First-principles data

## NbW6Mo (space group P4/mmm), neutral Mo-on-Nb antisite, 32-atom cell, from the pure elements
N12 results
remark: doubtful: it includes the strain energy of another functional's geometry
E_form: 0.3 eV

## Au7CuIn2Sb2 (space group C2/m), neutral Cu self-interstitial, 24-atom cell, from the pure elements
HSE06 results
remark: doubtful: it includes the strain energy of another functional's geometry
E_form: 0.0 eV